Simulation summary

## hexagonal BaFeO3, substitutional Co on the Fe site (site 2 of 2), 1-in-6 replacement
HSE06 hybrid DFT results
remark: doubtful: it includes the strain energy of another functional's geometry
substitutional energy: 0.03 eV

## Ti3Ir4In intermetallic (space group #123), substitutional Pb on the In site, 1-in-4 replacement
MS-PBEl results
remark: doubtful: it includes the strain energy of another functional's geometry
substitutional energy: 1.37 eV

## Ta6W5Al (space group C2/m), Zr substituting for W (site 3 of 3), 1 in 10
MS0 results
remark: doubtful: it includes the strain energy of another functional's geometry
substitutional energy: 0.97 eV

## wurtzite CdTe, substitutional Ga on the Cd site, 1-in-18 replacement
HSE06 hybrid DFT results
remark: doubtful
substitutional energy: 1.31 eV

## Be2SSe (space group #115), substitutional As on the S site, 1-in-16 replacement
DFT-LDA results
remark: doubtful: it includes the strain energy of another functional's geometry
substitutional energy: 3.43 eV

## TaCo2Al (space group Fm-3m), Na substituting for Ta, 1 in 8
r2SCAN meta-GGA results
substitutional energy: 3.49 eV

## Sc4GeTe4 (space group #12), substitutional Sb on the Te site (4-fold site), 1-in-24 replacement
DFT-LDA results
remark: doubtful: it includes the strain energy of another functional's geometry
substitutional energy: 1.57 eV

## Ni3AuInBi intermetallic (space group #156), substitutional Pb on the In site, 1-in-6 replacement
HSE06 hybrid DFT results
remark: doubtful: it includes the strain energy of another functional's geometry
substitutional energy: 0.90 eV